Computed values

Within rev-vdW-DF2, trigonal YHfZr (P3m1) is found to have an enthalpy of formation of 0.11 eV/atom. Within optB88-vdW, Cs2ThBr3Cl2I (Fmm2) (remark: doubtful: it includes the strain energy of another functional's geometry) is found to have an enthalpy of formation of -2.21 eV/atom. orthorhombic Zr₂AuB₂ (Cmmm) was studied in PBEsol, where its enthalpy of formation equals -0.82 eV/atom. Within optB88-vdW, orthorhombic CoNiAgAl (Pmm2) (remark: doubtful: it includes the strain energy of another functional's geometry) is found to have an enthalpy of formation of 0.01 eV/atom. monoclinic GaSc₃N₄ (C2/m) was studied in PBEsol, where its enthalpy of formation equals -1.55 eV/atom. Within r2SCAN+D3(BJ), ZnSbSe2S (P-1) is found to have an enthalpy of formation of -0.26 eV/atom. orthorhombic In₄SbAs₅ (Imm2) was studied in SevenNet-l3i5 (machine-learned potential), where its enthalpy of formation equals -0.09 eV/atom. orthorhombic MgCd₂ZnSTe₃ (Amm2) was studied in PBEsol, where its enthalpy of formation equals -0.50 eV/atom.